PbWO4 in C2/c, neutral W-on-Pb antisite defect, supercell size: 24 atoms, reference: pure elements by DFT (PBE) (remark: doubtful: it includes the strain energy of another functional's geometry) → energy of formation 4.0 eV
rock-salt PbSe in Fm-3m, neutral Pb-site vacancy, 32-atom host supercell, Se-rich regime by DFT (PBE) → energy of formation 1.2 eV
WMoS4 in R3m, neutral Mo-site vacancy, supercell size: 24 atoms, reference: pure elements by PBE+D3(BJ) → energy of formation 6.9 eV
cubic perovskite SrSiO3, neutral Sr-site vacancy, supercell size: 40 atoms, reference: pure elements by r2SCAN meta-GGA → energy of formation 9.0 eV
Sn2S3Se in Imm2, neutral S-on-Se antisite defect, supercell size: 24 atoms, reference: pure elements by PBE+D3 (remark: doubtful: it includes the strain energy of another functional's geometry) → energy of formation -0.2 eV
Li2CdPd in Fm-3m, neutral Pd vacancy, 32-atom cell, from the pure elements by PW91 (remark: doubtful: it includes the strain energy of another functional's geometry) → energy of formation 1.3 eV
ζ′-Au5Sn, neutral Sn-on-Au antisite defect (next to 9 Au and 3 Sn), 24-atom host supercell, Sn-rich regime by DFT (PBEsol) (remark: doubtful) → energy of formation 0.3 eV
GeSiC in P3m1, neutral Si-site vacancy (3-fold site), supercell size: 24 atoms, reference: pure elements by PET-MAD-S 1.6 (machine-learned potential) → energy of formation -0.3 eV
Sn2S2SeTe in P3m1, neutral Sn-on-Te antisite defect, 24-atom supercell, -0.75% in-plane biaxial strain, (0001)-oriented in the ordered crystal's frame, pure-element reservoirs by r2SCAN+rVV10 (remark: doubtful: it includes the strain energy of another functional's geometry) → energy of formation 0.3 eV
BiSb3Se6, neutral Se-site vacancy (site 4 of 6) in a sheet, supercell size: 20 atoms, reference: pure elements by DFT (PBE) (remark: doubtful: it includes the strain energy of another functional's geometry) → energy of formation 1.7 eV
V2MoRu in Fm-3m, neutral Ru-site vacancy, supercell size: 32 atoms, reference: pure elements by DFT (PBEsol) → energy of formation 3.8 eV
Be24HfMn in C2/m, neutral Hf-on-Be antisite defect (site 6 of 10), supercell size: 26 atoms, reference: pure elements by r2SCAN meta-GGA (remark: doubtful: it includes the strain energy of another functional's geometry) → energy of formation 0.6 eV